| Compound | System | Theory | Remark | Result |
|---|---|---|---|---|
| In-Zn-O in the amorphous phase (In:Zn at. ratio 1:3) | Zn atom (bonded to 5 O; 3.86 Å from the defect) at an O vacancy with one H 2.5 Å away (charge -1; as H on metal; the missing O was bonded to 1 In and 3 Zn; the metals nearest to the vacant site are Zn at 1.5 Å, Zn at 1.7 Å, In at 2.1 Å, Zn at 2.1 Å and Zn at 3.1 Å) | r²SCAN | such values missed their lab check; a learned potential made the glass; it may ionize in a larger cell; metals trap two of the electrons, and in HSE06 such forms are almost never as stable as charge +1; the sign means little, as η is near 1 | quadrupole coupling C_Q of ⁶⁷Zn 12.1 MHz; field-gradient asymmetry η 0.91 |
| amorphous multicomponent oxide with In, Ga and Zn cations in a mole ratio of 2:1:1 | Zn atom (bonded to 4 O; to 5 O without the defect; 2.30 Å from the defect) at an O vacancy with one H 2.9 Å away (charge -1; as H on metal; the missing O was bonded to 2 In, 1 Ga and 1 Zn; the metals nearest to the vacant site are Ga at 1.6 Å, In at 1.9 Å, Zn at 2.3 Å, In at 2.3 Å and Zn at 3.0 Å) | LAK on r2SCAN geometries | such values missed their lab check; a learned potential made the glass; it may ionize in a larger cell; metals trap two of the electrons, and in HSE06 such forms are almost never as stable as charge +1 | quadrupole coupling C_Q of ⁶⁷Zn -14.3 MHz |
| In-Zn-O in the amorphous phase (In:Zn at. ratio 1:1) | Zn atom (bonded to 4 O at 1.89 to 2.05 Å), melt-quench model no. 5, without defects | LAK on r2SCAN geometries | such values missed their lab check; a learned potential made the glass; the sign means little, as η is near 1 | quadrupole coupling C_Q of ⁶⁷Zn -20.7 MHz |
| Ga-Zn-O in the amorphous phase (Ga:Zn at. ratio 1:5) | Zn atom (bonded to 4 O; 2.88 Å from the defect) at an O vacancy holding one H (charge -1; as H on metal; the missing O was bonded to 1 Ga and 2 Zn; nearest metals Ga at 1.5 Å, Zn at 1.5 Å, Zn at 1.9 Å, Zn at 3.1 Å and Zn at 3.2 Å) | LAK on r2SCAN geometries | such values missed their lab check; a learned potential made the glass; it may ionize in a larger cell; metals trap two of the electrons, and in HSE06 such forms are almost never as stable as charge +1 | quadrupole coupling C_Q of ⁶⁷Zn -20.5 MHz |